formula  system  theory  remark  result
chlorine interstitial (Cl_i) in amorphous Ga-Zn oxide with Ga:Zn = 1:2  site-averaged  HSE06  a learned potential made the glass; not checked against measurements; a lower hop is often missed; one hop doesn't show how mobile it is  lowest Cl hopping barrier, q = -1 0.87 eV
H_i in a-In-W-Zn-O (In:W:Zn = 3:1:2)  site-averaged  HISS  a learned potential made the glass; not checked against measurements  Em,min for one proton hop to another O, q = +1 0.80 eV; easiest single-hop barrier for conversion of metal-bound hydrogen to hydroxyl, charge state -1 1.16 eV
O-site vacancy in 5:1 In:Si amorphous oxide (cation atomic ratio)  site-averaged  r2SCAN  a learned potential made the glass; not checked against measurements  smallest single-jump barrier for the vacancy to move, charge +2 0.67 eV
interstitial Cl in amorphous Ga2O3  mean over sites  HISS  a learned potential made the glass; not checked against measurements; a lower hop is often missed; one hop doesn't show how mobile it is  lowest Cl hopping barrier, q = -1 1.96 eV
hydrogen interstitial (H_i) in amorphous Sn-Zn oxide with Sn:Zn = 1:1  average over 5 sites with 2 Zn around the site  HSE06  a learned potential made the glass; not checked against measurements; in r2SCAN it would probably ionise first at some sites  ΔE‡ of the lowest-barrier H hop among metals, defect charge -1 0.73 eV
vacant O site in amorphous In–Ga–Zn oxide (In:Ga:Zn = 2:3:1)  average of 11 sites, O surrounded by 1 In + 2 Ga  HSE06  a learned potential made the glass; not checked against measurements  smallest single-jump barrier for the vacancy to move, charge +2 0.78 eV
O-site vacancy in 5:1 In:Sn amorphous oxide (cation atomic ratio)  site-averaged  r2SCAN  a learned potential made the glass; not checked against measurements  smallest single-jump barrier for the vacancy to move, charge +2 0.67 eV